DFT results

Q: What does DFT-PBEsol give for VTiSiC<sub>3</sub> [P3m1, #156] (at a pressure of 6 GPa)?
A: The average DOS within approximately ±0.2 eV of the Fermi level is 0.420 states/eV per atom.